Calculated properties

| crystal | space group | case | theory | result |
|---|---|---|---|---|
| GeS₃Se₄Sn₃Te | - | isolated sheet | HSEsol | electron affinity 5.42 eV |
| orthorhombic O₄RuTi | Cmmm, #65 | - | DFT (PBEsol) | D(E) averaged from about 0.4 eV below to about 0.4 eV above EF 0.551 states/eV per atom; DOS spin polarization near EF -30.52 %; maximum local spin moment 0.609 μ_B |